Computed values

zinc blende MgS
functional: DD-RSH-CAM
offset of the lowest direct gap above the band gap calculated with DD-RSH-CAM: 0.00 eV

Fe₃Te₃O₉(TeO₃) (space group P2₁/c)
functional: r2SCAN+U
calculated smallest direct gap: 1.47 eV